First-principles data

r²SCAN run on Ni4GeP (Pnma), (114) surface finished: energy of hydrogen adsorption with the regularized-restored SCAN (r²SCAN) functional = -0.76 eV, energy of nitrogen adsorption with the regularized-restored SCAN (r²SCAN) functional = 0.41 eV, E_ads(H) − E_ads(N) (r2SCAN) = -1.174 eV
r²SCAN run on Zn2Zr4O (No. 227), (110) facet, slab: large finished: energy of hydrogen adsorption with the regularized-restored SCAN (r²SCAN) functional = -1.15 eV
r²SCAN run on NbSi (No. 63), (111) facet finished: energy of hydrogen adsorption with the regularized-restored SCAN (r²SCAN) functional = 0.004 eV
r²SCAN run on IrCo (No. 187), (0001) facet finished: energy of hydrogen adsorption with the regularized-restored SCAN (r²SCAN) functional = -0.716 eV